crystal  symmetry  theory  remark  theoretical band gap [eV]  observed
Ta<sub>8</sub>RbC<sub>4</sub>O<sub>2</sub>Se<sub>6</sub>  P-3m1  r²SCAN  -  0.00  -
GaC<sub>2</sub>H<sub>6</sub>TeCl  P1  HSE  -  2.82  -
TcTiSi  P-62m  r²SCAN  -  0.00  -
luzonite Ga3AlAs4  P-43m  HSE06 with spin-orbit coupling  -  1.63  Ga0.75Al0.25As (alloy, F-43m): band gap = 1.81 eV (film, 300 K, direct, reflectivity)
SrW2O7  P-1  HSE  -  0.61  -
TlAu18Al17S36  P-3m1  B3LYP  -  2.55  -
BeAl2SiP4  I-4  HSE  -  1.97  -
MnBi<sub>12</sub>O<sub>20</sub>  I222  HSE  -  2.45  -
silver antimonate (AgSbO<sub>3</sub>)  C2/m  r²SCAN  -  0.66  AgSbO3 (phase not stated): band gap = 2.3 eV
yttrium disilicate (Y<sub>2</sub>Si<sub>2</sub>O<sub>7</sub>)  C2/c  HSE  -  6.12  -
K<sub>3</sub>RbTe<sub>4</sub>  Pmm2  HSE  -  1.11  -
hexagonal close-packed xenon  -  rev-vdW-DF2  -  6.01  Xe (solid): band gap = 9.3 eV (solid, at zero pressure)
LiAg3Mg4Zn4Al4O16  P1  HSE  -  2.68  -
Hg4SeS3  Pmn21  HSE  -  0.30  -
Ba3Nb32VO56  P1  HSE  -  0.76  -
TlNbO3  Fd-3m  HSE  -  1.04  -
Pb<sub>3</sub>SrLi<sub>8</sub>Ge<sub>4</sub>S<sub>16</sub>  I-4m2  HSE06 with spin-orbit coupling  -  2.41  -
SrCa<sub>14</sub>EuO<sub>32</sub>  Cm  HSE  -  2.13  -
Mg<sub>2</sub>TeS  P-4m2  HSE  -  2.51  -
3C-gallium phosphide  -  G0W0 with spin-orbit coupling  -  2.38  band gap = 2.26 eV (approximate)
Sn<sub>5</sub>Pd<sub>6</sub>  C2/c  r²SCAN  -  0.00  -
SbAs<sub>2</sub>I<sub>9</sub>  P3  HSE  -  2.47  -
TiSrBaGeO<sub>6</sub>  F-43m  HSE  -  4.31  -
ZrTmRbSe<sub>4</sub>  P-1  HSE  4f levels left out  1.99  -